* SrAgCu2Sb2 (P-3m1), (10-10) surface, 15.2 Å film: HSE06 (remark: doubtful: it includes the strain energy of another functional's geometry) surface formation energy 0.7 J/m2
* Sc3In2Se6 (scandium indium selenide) (C2/m), (010) facet, 11.5-Å-thick slab: r²SCAN surface formation energy 0.7 J/m2